Within optPBE-vdW, neutral Pt$_{\mathrm{P}}$ in BaPtP$_2$ in P2/m, monoclinic (32-atom cell, from the pure elements) (remark: doubtful: it includes the strain energy of another functional's geometry) is found to have an E$_f$ of 1.09 eV.
Neutral O$_{\mathrm{i}}$ in ordered Sn$_{0.25}$Ge$_{0.75}$O$_2$ in C2/m, monoclinic (36-atom cell, from the pure elements) was studied in PBEsol, where its E$_f$ equals 2.93 eV.
Within r2SCAN, a neutral As vacancy (next to 6 Ir and 3 Zr) in ZrIrAs in P31m (27-atom cell, from the pure elements) is found to have an E$_f$ of -0.25 eV.
Within PBEsol, neutral V$_{\mathrm{Fe}}$ in cesium tetrachloroferrate(III) in Pnma, orthorhombic (24-atom cell, from the pure elements) is found to have an E$_f$ of 4.26 eV.